First-principles data

Formula & Symmetry & Case & Method & q$_{Bader}$(Bi) [e] & Bi magnetic moment [μB] & Relaxation volume [Å^3] & d$_{min}$(Bi-Al) [Å] & d$_{min}$(Bi-Ru) [Å] \\
\hline
Ru$_{2}$Al$_{3}$ & I4/mmm & ruthenium-site bismuth & r²SCAN & -0.91 & 0 & 16.0 & 2.79 & 2.86 \\